DFT results

| Compound | Space group | System | Theory | Remark | Result |
|---|---|---|---|---|---|
| amorphous InGaZnO₄ with a surface OH density of 6.9 nm⁻² | - | surface O atom (bonded to Ga and 2 Zn; 2.8 Å below the adsorbate-free surface's top heavy atom) beside intact adsorbed pyridine, coverage 0.86 per nm² | PBEsol ΔSCF on r²SCAN+rVV10 geometries | its lab check passed, but had no case like this; one small patch, and a learned potential made the glass; the surface is metastable, as it has a lower form; a bond of the surface opens | O 1s XPS binding energy referred to the vacuum level of the surface before adsorption and calibrated to a single measured peak 534.84 eV; ΔBE(O 1s) vs. the substrate peak 0.19 eV |
| quartz (SiO₂) | P3₂21, trigonal | C replacing O (C_{O}), net spin 2 μB at charge 0 and 1 μB at charge -1 | HSE06 | such values missed their lab check | lattice relaxation energy in charge state 0, starting from the relaxed structure of charge state -1 1.33 eV; Huang–Rhys factor for lattice relaxation after the charge-state change -1 → 0, evaluated in charge state 0 27; effective harmonic phonon energy of the q = 0 potential energy curve in the 0/-1 configuration coordinate diagram 42 meV; lattice relaxation energy in charge state -1, starting from the relaxed structure of charge state 0 1.31 eV; Huang–Rhys factor for lattice relaxation after the charge-state change 0 → -1, evaluated in charge state -1 27; effective harmonic phonon energy of the q = -1 potential energy curve in the 0/-1 configuration coordinate diagram 41 meV |
| Mg solute atom at the Σ9 (114) symmetric tilt grain boundary about the [11̄0] axis in body-centred cubic Mo | - | substituting for Mo 2.9 Å from the boundary plane, one solute atom per 0.84 nm² | r²SCAN | this method missed its lab check | segregation energy relative to a substitutional site in bulk Mo (negative = favorable segregation) 0.00 eV |
| dissociation of adsorbed CH₂C(C)CH₂ into adsorbed CH₂C(C)CH and H on Ru(101̄5) | - | - | rev-vdW-DF2 | this method missed its lab check | activation energy (E_a) relative to the adsorbed reactant state 1.20 eV |
| gas-phase reaction WO2I → WOI + O | - | - | rev-vdW-DF2//PBE0-D3(BJ) | not checked against measurements | heat of reaction, ΔH, at 298 K 745.1 kJ/mol |
| hexagonal TaN | P6̄m2, hexagonal | WC-type structure, under a constant hydrostatic pressure of 8 GPa, in tension along [2-1-10], other stresses relaxed, stress and strain counted from the hydrostatic state | r²SCAN | - | enthalpy change ΔH at a tensile strain of 27.5% 860.0 meV atom⁻¹ |
| [In(H₂O)₆]³⁺ + C₃H₃N₂⁻ ⇌ [In(C₃H₄N₂)(OH)(H₂O)₄]²⁺ + H₂O in water | - | ligand, in any protonation state: imidazole | PBE0-D3(BJ)/SMD//B3LYP-D4 with no outer waters | the same calculation in ωB97M-V/SMD missed its lab check; the method's mean absolute error on like measurements is 8.8 log units | log K for binding at 25 °C 25.1 |
| one Co atom on suspended single-layer 1H-WS₂ with a pair of neighbouring V_S in the upper face | - | - | r²SCAN+rVV10 | not checked against measurements | E_a for penetration of the sheet from above, from the landing site 3.33 eV; penetration barrier from below, relative to the landing site 2.06 eV |
| Sc/Si-terminated ScSi(010) surface with a layer of adsorbed CO (lattice parameters c < a < b) | - | 1.16 nm² cell | r²SCAN+rVV10//rev-vdW-DF2 | not checked against measurements | coverage-averaged adsorption energy at 0.9/nm², per adsorbate, negative when stable -1.74 eV; coverage-averaged adsorption energy at 3.4/nm², per adsorbate, negative when stable -1.76 eV; coverage-averaged adsorption energy at 4.3/nm², per adsorbate, negative when stable -1.58 eV; coverage-averaged adsorption energy at 5.2/nm², per adsorbate, negative when stable -1.48 eV; coverage-averaged adsorption energy at 6.9/nm², per adsorbate, negative when stable -1.35 eV; coverage-averaged adsorption energy at 8.6/nm², per adsorbate, negative when stable -1.22 eV |
| Ir(111) slab with a p(2×2) array of O adatoms in threefold fcc positions (¼ monolayer) | - | C atom (in C14H17Ru; bonded to 2 H and 2 C; one of 2 alike) of the adsorbed product of the step Ru(EtCp)2 → C14H17Ru* + H* (Ru(EtCp)2 dissociates at a C-H bond of an ethyl's CH3), coverage 0.98 per nm² | RPBE ΔSCF on r²SCAN+rVV10 geometries | not checked against measurements; the product may have lower forms | core-level C 1s binding-energy shift (relative to C bonded to 2 H and 2 C in gaseous Ru(EtCp)2, after adding the adsorbate-free surface's work function) -1.23 eV |
| α-Al₂O₃ | - | S replacing O (S_{O}), net spin 1 μB at charge +3 and 0 μB at charge +2, in a metastable form at charge +3 | DD-r²SCAN | one charge is never the lowest (negative U) | offset ΔQ of the potential energy curve minima for charge states +3 and +2 2.71 amu^½ Å; peak atomic displacement for the +3/+2 charge-state pair 0.36 angstrom |
| gaseous HfCp(OH)3 | - | name: (cyclopentadienyl)trihydroxohafnium | binary-encounter-Bethe (BEB) theory on Hartree-Fock orbitals with an ωB97M-V threshold | not checked against measurements; Hartree-Fock's electronic state may differ from DFT's | peak value of the total electron ionisation cross-section Q_ion 19.4 Å²; electron energy at the peak of the ionisation cross section 82 eV |
| Mg4 cluster on H-terminated Si(111) (one H per top Si atom) | - | unreacted with the surface | r²SCAN+rVV10 | this method missed its lab check; a larger cell may hold a lower, longer shape; rests on an intact structure that is metastable against reacting with the surface | energy of the heaped or upright form less the flat-lying form -0.42 eV |
| H-covered Si₀.₇₅Ge₀.₂₅(001)-2×1, coherently strained to Si (−1.0% in-plane strain) | - | reaction H* + H* → H2(g) (recombinative desorption) at neighbouring atoms of two dimers in one row (Si-H and Ge-H), 2.36 nm² cell | transition-state theory on RPBE//r²SCAN+rVV10 | r2SCAN+rVV10 missed its lab check on barriers; one random arrangement of the alloy | common logarithm of the reaction rate constant over the barrier (s⁻¹) at T = 400 °C 1.2; common logarithm of the reaction rate constant over the barrier (s⁻¹) at T = 600 °C 4.2; common logarithm of the reaction rate constant over the barrier (s⁻¹) at T = 800 °C 6.2; common logarithm of the reaction rate constant over the barrier (s⁻¹) at T = 1000 °C 7.5 |
| gaseous CuCl(N2) | - | name: chloro(dinitrogen)copper | ωB97M-V without VV10//ωB97X-D3(BJ) | - | permanent dipole moment (PDM) 5.76 D |
| ZnO (P63mc) with F on 6.25% of the O sites (2.6×10²¹ cm⁻³) | - | periodic array of neutral dopants, at the undoped r2SCAN lattice, no spin-orbit coupling | HSE06 on r²SCAN geometries | not checked against measurements | E_F − E_CBM of the pure host at equal electron concentration with a homogeneous compensating background charge 1.854 eV |